DFT results

Within HSE06, an O vacancy near the interface of amorphous HfO2 on amorphous In3GaZn2O8 (6.6 Å into the amorphous In3GaZn2O8 from interface 2, at a site bonded to 1 Ga + 1 In + 1 Zn) (remark: one site in one model; a metastable level; the glass itself may hold the carrier; the defect moves or rebonds away from this site; a nearby site is lower; a lower state of another sort isn't counted; not converged with the cell's size; a lower structure may be missing; this method missed its lab check) is found to have a transition level above valence band of amorphous In3GaZn2O8 (+2/+1) of 2.09 eV, a transition level below conduction band of amorphous In3GaZn2O8 (+2/+1) of 0.17 eV, a transition level above valence band of amorphous HfO2 (+2/+1) of 2.32 eV and a transition level below conduction band of amorphous HfO2 (+2/+1) of 3.23 eV.

near-interfacial H_i defect in an a-Al2O3/a-In3GaZn2O8 stack (0.2 Å inside a-Al2O3 from interface 2, coordinated by 1 O (q = +1) or 1 Ga (q = -1)) was studied in TASK (remark: one site in one model; a metastable level in HSE06; the H stays a proton, with its electrons on the stack's own atoms; the same calculation in HSE06 missed its lab check), where its transition level above valence band of amorphous In3GaZn2O8 (0/-1) equals 1.30 eV.